First-principles data

We ran rev-vdW-DF2 on inward P diffusion at the C54 TiSi2(131) surface with Si/Ti termination (axes a < b < c, 1.4 P atoms/nm², from its most stable site up to 2.15 Å deep to that 2.15 to 4.3 Å deep) (remark: not checked against measurements; a host atom moved far off its site; metastable, as a structure with a displaced host atom lies over 1 eV lower; the saddle leads to a state with a displaced host atom; not the effective barrier, as the route passes a lower minimum that would trap the atom) and found that its saddle-point energy relative to the initial site, ZPE not included is 0.45 eV.
We ran harmonic transition-state theory on RPBE//rev-vdW-DF2 on the dissociation of adsorbed Ta(CH3)(NH)Cl to adsorbed Ta(CH3)Cl and NH on N-terminated ε-TaN(10-11) (remark: the saddle has no imaginary mode on a rigid slab) and found that its log₁₀ of the forward rate constant kf (s⁻¹) at 200 °C is 1.9, its log₁₀ of the forward rate constant kf (s⁻¹) at 300 °C is 3.7, its log₁₀ of the forward rate constant kf (s⁻¹) at 400 °C is 5.0 and its log10 of the reverse rate constant in s⁻¹ at 300 °C, per site at unit coverages is 7.6.
We ran HSE06 on r2SCAN+rVV10 geometries on a bilayer of GaSe-type GaInS2 (S-Ga-In-S from the bottom) in AbbA BaaB stacking (sites lettered from the bottom, anions in capitals) (remark: not checked against measurements) and found that its valence band edge vs. the vacuum level above the top surface (at 0.21 of the way along Γ→K) is -6.995 eV, its layer-resolved VBM weight (layer 1, numbered bottom to top) is 22 %, its layer-resolved VBM weight (layer 2, numbered bottom to top) is 78 %, its zone-center conduction-band minimum (CBM) measured from the upper-surface vacuum level is -4.663 eV, its contribution of layer 1 from the bottom to the conduction band minimum is 86 % and its contribution of layer 2 from the bottom to the conduction band minimum is 14 %.
We ran r2SCAN meta-GGA on a freestanding 0.76-nm-thick (111)-oriented thin film of CoSi (cobalt monosilicide) [P213] (12 atomic layers, inequivalent faces, top face Co-terminated and cut 0.71 Å above the next Si layer, ordered F overlayer of 3 atoms/nm² on the top face, T = 300 K, transport along [10-1]) (remark: not checked against measurements; magnetic here, unlike the bulk, perhaps spuriously; functionals differ widely on its moments) and found that its Sharvin conductance per unit width with EF shifted by -0.2 eV is 1.35 G₀/nm, its Sharvin conductance per unit width with EF shifted by -0.1 eV is 1.16 G₀/nm, its Sharvin conductance per unit width with EF shifted by +0.1 eV is 2.26 G₀/nm and its Sharvin conductance per unit width with EF shifted by +0.2 eV is 2.97 G₀/nm.
When decomposition of adsorbed CCCHCHCHCO to adsorbed CHCHCHCC and adsorbed CO on the Ir(100) surface is calculated with harmonic transition-state theory on rev-vdW-DF2 (remark: this method missed its lab check on barriers), the log₁₀ of the forward rate constant kf (s⁻¹) at 200 °C is 9.7, the log₁₀ of the forward rate constant kf (s⁻¹) at 300 °C is 10.5, the log₁₀ of the forward rate constant kf (s⁻¹) at 400 °C is 11.1 and the log10 of the reverse rate constant in s⁻¹ at 300 °C, per site at unit coverages is 0.4.
We ran harmonic transition-state theory on r2SCAN+rVV10//rev-vdW-DF2 on the surface reaction HfNI2* + H* ⟶ HfNI* + HI* on the Hf/N-terminated HfN(100) slab (remark: the same calculation in rev-vdW-DF2 missed its lab check on barriers; close to its periodic image, so may depend on the cell's size; freeing the products takes more than this barrier; the path's real top is probably higher; only an estimate, as no saddle converged; a reactant or product has no intact minimum) and found that its log10 of the forward rate constant in s⁻¹ at 200 °C, per site at unit coverages is -21.0, its log10 of the forward rate constant in s⁻¹ at 300 °C, per site at unit coverages is -15.0 and its log10 of the forward rate constant in s⁻¹ at 400 °C, per site at unit coverages is -10.9.
We ran rev-vdW-DF2 on an ordered monolayer of the sulfonic acid C6H6O3S (R-SO3H → RSO3* + ½ H2, R = phenyl) on bare Pt(111) (4.28 molecules per nm², 2 per cell) (remark: this kind of calculation missed its lab check; includes a rearrangement of the surface) and found that its d_SAM (top uncoated-surface atom to top adsorbate atom, excl. H) is 7.3 Å.
When polar orthorhombic (Pca21) HfO2 with Y on 12.5% of the cation sites and compensating vacancies on 3.12% of the O sites ((111) film at -2% biaxial strain, one quasi-random Hf28Y4O62 cell, uniform polarization reversal with oxygen crossing the cation planes, through Pbcm) is calculated with r2SCAN+rVV10, the cell volume per cation at the saddle point is 32.80 Å^3 and the theoretical band-gap energy (at the transition state) is 3.8 eV.
We ran HSE06-D3(BJ)//r2SCAN+rVV10 on the reaction N-H* + Ti(NMe2)4 → N-Ti(NMe2)3* + HNMe2 (first ligand exchange) on Si(100)-(2×1), with one NH2 and one H on each dimer, and every NH2 on the same side of the row (1.18 nm² cell) (remark: its k-points omit Γ, so the gap may be too wide) and found that its theoretical electronic gap of the thin slab model with its surface states prior to the reaction step is 1.96 eV, its slab HOMO energy vs. vacuum before reaction is -4.82 eV, its vacuum-referenced LUMO level of the slab prior to the reaction is -2.85 eV, its theoretical gap between the highest occupied and lowest unoccupied levels of the thin slab at the transition state (surface states included) is 2.00 eV, its theoretical thin-slab band gap including surface states after the reaction and removal of any gaseous product is 1.97 eV and its energy of the slab's highest occupied state with respect to vacuum after reaction and desorption of any gaseous byproduct is -4.37 eV.
When cobalt incorporated on the titanium sublattice in tetragonal strontium titanium trioxide (charge +1, spin 1, about C1 symmetry, nucleus: Ti with 6 O at 1.84 to 2.11 Å, 3.96 Å from the atom with the most spin) is calculated with HSE06 hybrid DFT (remark: a lower, rearranged state exists; some of the distortion may be the host's own), the site spin magnetisation (Voronoi-cell integration) is -0.001 electrons, the p contribution to the site's PAW-sphere spin magnetisation is -0.003 electrons and the d contribution to the site's PAW-sphere spin magnetisation is 0.003 electrons.
When those unreacted N-H bonds that were held in place (11 per cell) around the step N-H* + MoCl5 → N-MoCl4* + HCl on β-Si3N4(0001) with surface densities of 6.0 nm⁻² for NH2 and 6.0 nm⁻² for NH (1.5 nm² surface cell) is calculated with finite-field PBEsol (remark: not checked against measurements; other bonds also changed, which the equation doesn't show; each bond is taken as a local mode), the total IR absorption intensity of these bonds' stretches in the step's initial state (E-field along the surface normal) is 151 km/mol.
We ran DFT (PBEsol) on polar orthorhombic (Pca21) Hf0.5Zr0.5O2 with Al on 6.25% of the cation sites and P on 6.25% of the cation sites (stress-free, one quasi-random Hf14Zr14Al2P2O64 cell, single domain, axis 1 the long one and 3 along the polarization as counted from fluorite) (remark: not checked against measurements; functionals disagree widely) and found that its piezoelectric stress coefficient e33 is -0.58 C/m².
When the Si–O bond cleavage of Si(OH)3–OSi(CH3)3 by the F⁻ anion in aqueous solution (cluster model of a silylated oxide or low-k dielectric film) (extra explicit waters: 3, etchant: 1 M, mechanism: associative) is calculated with ωB97M-V/C-PCM//B3LYP-D4 (remark: this method missed its lab check), the Gibbs free energy barrier at 25 °C (largest rise from the reactants or any preceding minimum) is 70.9 kJ/mol and the log10 of the per-bond transition state theory rate in s⁻¹ at 25 °C in 1 M etchant is 0.4.
When copper incorporated on the zirconium sublattice in cubic zirconium(III) nitride is calculated with RPBE (remark: not checked against measurements), the lowest principal value of the force dipole tensor (positive when it dilates the crystal) is -1.9 eV, the median of the three elastic dipole tensor eigenvalues (positive when the crystal tends to expand) is -1.9 eV and the P1 (elastic dipole principal values ordered P1 ≥ P2 ≥ P3, positive for dilatation of the crystal) is -0.4 eV.
When atomic N adsorbed on Ru(0001) precovered with 2.9 tmm per nm² (1.02 nm² cell, tmm: trimethylenemethane) is calculated with rev-vdW-DF2, the net atoms-in-molecules (AIM) charge of the adsorbate is -0.88 e, the Δφ on adsorption is 0.10 eV and the highest adsorbate normal-mode frequency (harmonic approximation) is 569 cm⁻¹.
When substitutional Mn on the Ga site at the Ga core of the undissociated 60° dislocation in GaAs (gallium monoarsenide) [F-43m] (Burgers vector 1/2⟨110⟩, line along ⟨110⟩, glide plane (111), core structure: glide set, with a 5/7 ring and a single period, one defect per 16.0 Å of line) is calculated with dielectric-dependent r2SCAN hybrid on r2SCAN geometries (remark: the same calculation in r2SCAN missed its lab check in Si; includes the potential of a charged line, which depends on the cell), the dislocation binding energy of the defect with charge -1, positive if attractive is 0.62 eV.